Simulation summary

SbTeI (C2/m)
functional: r²SCAN+rVV10
crystal density: 5.83 g/cc
decomposition energy (negative if stable): -27 meV/atom
cohesive energy of the solid: 2.51 eV per atom
measured: SbTeI (Pnma): density = 5.96 g/cm³ (298 K, X-ray)

Nb<sub>3</sub>Au (Pm-3n, no. 223)
functional: r2SCAN
crystal density: 11.12 g/cc
cohesive energy of the solid: 5.81 eV per atom
total DOS at the Fermi energy: 1.39 per eV per atom